Calculated properties

At the transition-state theory on HSE06-D3(BJ)//r2SCAN+rVV10 level, the reaction O-H* + HfCp2Me2 → O-Hf(C5H5)2Me* + CH4 (HfCp2Me2 = bis(cyclopentadienyl)dimethylhafnium) at a full inhibitor layer of butanethiol (bound by BuSH + OH* → C4H9S* + H2O; 3.3 per nm²) on OH-terminated amorphous HfO2 (6.7 OH nm⁻²) (1.19 nm² cell, gas at 10 Pa) (remark: not checked against measurements; a spectator ligand has slipped on or left its metal; a surface atom is drawn up, over an unknown barrier; an unconfirmed saddle; one patch of a glass that a learned potential made; with estimated vibrations) shows a log10 of the rate constant of the reaction from the adsorbed state in s⁻¹ (250 °C) of -11.2. According to r2SCAN with HSE06 band edges, a Sb-on-Zn substitution (Sb_Zn) in rhombohedral ZnInGaO4 (R3m, #160) (remark: an unsure finite-size correction; a charge may not be stable; the host's gap may be too narrow) has a transition level above valence band (+3/+2) of 2.21 eV and a transition level below conduction band (+3/+2) of 0.82 eV.